Simulation summary

Task: estimate the optB86b-vdW result for Ca2FeO3Br (P4/nmm) (remark: not the ground state).
Answer: density of states within about 0.4 eV of the Fermi level 0.400 states/eV per atom, spin polarisation near the Fermi level -70.07 % and largest spin moment on one atom 3.439 μB

Task: estimate the DFT (r2SCAN) result for Hf3Ta2VN6 (#156) (remark: doubtful).
Answer: density of states within about 0.4 eV of the Fermi level 0.345 states/eV per atom

Q: What does r2SCAN+D3(BJ) give for ZnS2C2Se6F6 (#148) (at 4 GPa)?
A: The density of states within about 0.4 eV of the Fermi level is 0.081 states/eV per atom.

Q: What does rev-vdW-DF2 give for VSn3Se8 (#164) (-1.5% biaxial strain in the (0001) plane)?
A: The density of states within about 0.4 eV of the Fermi level is 0.335 states/eV per atom, the spin polarisation near the Fermi level is 57.45 %, the largest spin moment on one atom is 1.392 μB, the energy relative to the unstrained cell is 3.867 meV/atom and the mean in-plane stress, positive in tension is -1.672 GPa.

Q: What does hybrid DFT (HSE06) give for C9Si7 (#156)?
A: The density of states within about 0.4 eV of the Fermi level is 0.117 states/eV per atom.

Task: estimate the optPBE-vdW result for Mn2N (Pbcn) (spins alternating (100) planes).
Answer: density of states within about 0.4 eV of the Fermi level 1.413 states/eV per atom, largest spin moment on one atom 0.000 μB and energy relative to the ferromagnetic start 103.0 meV per Mn atom
When Mn2N (orthorhombic, Pbcn) is measured, the ordered moment is 1.6 μB (for Mn, 120 K).

Q: What does DFT (PBEsol) give for Sc2HfNiCu2Al3 (Imm2)?
A: The density of states within about 0.4 eV of the Fermi level is 0.537 states/eV per atom and the energy relative to the Amm2 order is -1.454 meV/atom.

Q: What does DFT (PBEsol) give for TaSi6CGe6 (#8)?
A: The density of states within about 0.4 eV of the Fermi level is 0.313 states/eV per atom.

Task: estimate the DFT (PBEsol) result for YUO4 (#141) (remark: doubtful).
Answer: density of states within about 0.4 eV of the Fermi level 0.788 states/eV per atom and spin polarisation near the Fermi level 80.55 %

Task: estimate the WC result for PdGe2 (#64).
Answer: density of states within about 0.4 eV of the Fermi level 0.349 states/eV per atom

Q: What does vdW-DF3-opt1 give for GeSe2 (Pa-3)?
A: The density of states within about 0.4 eV of the Fermi level is 0.368 states/eV per atom and the energy relative to the P41212 structure is 52.24 meV/atom.

Task: estimate the BEEF-vdW result for Hf3Co2Ru2Si5 (Pmm2).
Answer: density of states within about 0.4 eV of the Fermi level 0.499 states/eV per atom